Simulation summary

4H-SiC in P63mc, Ge_C, 4H, hexagonal carbon site, neutral charge state, defect density 1e20 cm⁻³ by PBEsol (partly with r2SCAN force constants) + T-matrix and Boltzmann transport (remark: the same calculation in r2SCAN missed its lab check) => in-plane (⊥ c) lattice thermal conductivity at 300 K 176 W/(m·K), lattice thermal conductivity along the c axis at 300 K 158 W/(m·K)
wurtzite ZnO in P63mc, C on Zn's site, charge +2, C relaxed off the site, no free-carrier scattering, 1e20 defects/cm³, averaged over directions by HSE06 (partly with r2SCAN force constants) + T-matrix and Boltzmann transport (remark: the same calculation in r2SCAN missed its lab check on dopants that give free carriers; rough, as an atom is too loosely held to be harmonic) => LTC at 300 K with the defect modelled solely by its mass difference ΔM 48.4 W/(m·K)
zincblende BAs, F_i, q = -1, defect density 1×10²⁰ cm⁻³, without phonon-carrier scattering by PBEsol (partly with r2SCAN force constants) + T-matrix and Boltzmann transport (remark: the same calculation in r2SCAN missed its lab check on dopants that give free carriers) => lattice thermal conductivity (T = 300 K, boundary mean free path Λ_b = 20 nm) 21.2 W/(m·K), lattice thermal conductivity (T = 300 K, boundary mean free path Λ_b = 100 nm) 68.7 W/(m·K), lattice thermal conductivity (T = 300 K, boundary mean free path Λ_b = 1000 nm) 169 W/(m·K)
monoclinic HfO2 in P21/c, Fe_Hf, q = -1, S = 5/2, n_def = 1×10²⁰ cm⁻³, without phonon–carrier scattering, orientational average by HSE06 (partly with r2SCAN force constants) + T-matrix and Boltzmann transport (remark: the same calculation in r2SCAN missed its lab check on dopants that give free carriers; the defect's scattering is probably a little low; leaves out scattering by the defect's spin or reorientation; the host's anharmonic force constants fit less well than usual) => lattice thermal conductivity (T = 300 K, boundary mean free path Λ_b = 20 nm) 4.97 W/(m·K), lattice thermal conductivity (T = 300 K, boundary mean free path Λ_b = 100 nm) 7.46 W/(m·K), lattice thermal conductivity (T = 300 K, boundary mean free path Λ_b = 1000 nm) 10.2 W/(m·K)
GaN (gallium nitride), Fe_Ga, q = +1, S = 4/2, n_def = 1×10²⁰ cm⁻³, without phonon–carrier scattering, orientational average by PBEsol (partly with r2SCAN force constants) + T-matrix and Boltzmann transport (remark: the same calculation in r2SCAN missed its lab check on dopants that give free carriers; leaves out scattering by the defect's spin or reorientation; from a small supercell, whose images affect the defect strongly; sensitive to a small gap between the defect's levels) => LTC at 300 K with the defect modelled solely by its mass difference ΔM 208 W/(m·K)
β-Si3N4 in P63/m, Sb on Si's site, charge +1, no free-carrier scattering, averaged over directions by r2SCAN + T-matrix and Boltzmann transport (remark: this method missed its lab check on dopants that give free carriers; the defect's scattering is probably a little low; may not be converged in the phonon mesh; rough, as it's largely extrapolated to long waves; this method makes the pure crystal's conductivity far too high) => phononic thermal conductivity at 300 K with 1 × 10²¹ defects per cubic centimetre 24.5 W/(m·K)
AlN (aluminum nitride), Au_Al, charge state -2, free-carrier scattering neglected, directionally averaged by r2SCAN + T-matrix and Boltzmann transport (remark: this method missed its lab check on dopants that give free carriers; the defect's scattering is probably a little low; may not be converged in the phonon mesh; rough, as an atom is too loosely held to be harmonic) => lattice heat conductivity for 1 × 10¹⁷ defects per cubic centimetre at 300 K 341 W/(m·K), κ_L at 300 K with 1 × 10¹⁸ defects/cm³ 326 W/(m·K), k_L (300 K, defect conc. 1e19 cm⁻³) 269 W/(m·K), lattice thermal conductivity κ_L (300 K, 1e20 defects/cm³) 123 W/(m·K), phononic thermal conductivity at 300 K with 1 × 10²¹ defects per cubic centimetre 26.0 W/(m·K)
c-BP, La_B, charge q = 0, with off-site relaxation of La, n_def = 1×10²⁰ cm⁻³ by r2SCAN + T-matrix and Boltzmann transport (remark: this method missed its lab check; rough, as an atom is too loosely held to be harmonic) => LTC at 300 K with the defect modelled solely by its mass difference ΔM 131 W/(m·K), lattice thermal conductivity κ_L at 300 K including only the force-constant perturbation of the defect 122 W/(m·K)